Crystal	Symmetry	Theory	Remark	Result
CdCu$_2$Se$_3$SiTe	Cm	rev-vdW-DF2	doubtful: the gap is so narrow that the bands may be inverted	hole mass (harmonic mean over directions) 0.186 m_e
Al4Se4TeS	Pmm2	r2SCAN meta-GGA	-	hole mass (harmonic mean over directions) 1.550 m_e
K2CdGeS4	I-42m	SCAN	doubtful	hole mass (harmonic mean over directions) 0.968 m_e
ScInAlN$_3$ (scandium indium aluminum nitride)	C2/c	r2SCAN meta-GGA	-	hole mass (harmonic mean over directions) 0.621 m_e
F$_4$GeSi$_3$Sr$_4$	Pm	r2SCAN meta-GGA	-	hole mass (harmonic mean over directions) 1.048 m_e; energy of mixing from SrGeF and SrSiF in the R-3m structure 2.142 meV/atom
CsLiPbSe$_2$ (cesium lithium lead selenide)	C2/m	r2SCAN+rVV10	doubtful	hole mass (harmonic mean over directions) 2.050 m_e
CdSTe$_3$Zn$_3$	Pmm2	DFT (PBEsol)	-	hole mass (harmonic mean over directions) 0.190 m_e
Hf3TiS5Se3	Cm	DFT-LDA	doubtful: the gap is so narrow that the bands may be inverted	hole mass (harmonic mean over directions) 0.338 m_e